First-principles data

formula, case, functional, remark, "reaction energy to the adsorbed products, relative to the separated reactants [eV]"
a-HfO₂ with an OH site density of 6.7 sites/nm², "reaction Hf(NMe2)4 → HfC8H24N4(H)* (in which the surface's O-H bond parts, with what it took from the surface in brackets; Hf(NMe2)4 = tetrakis(dimethylamido)hafnium) at a full inhibitor layer of 1,2-ethanedithiol (bound by ethanedithiol + OH* → C2H5S2* + H2O; 3.3 per nm²), less one molecule per cell,, 1.19 nm² cell", ωB97M-V//r2SCAN+rVV10, not checked against measurements; one patch of a glass that a learned potential made, -1.97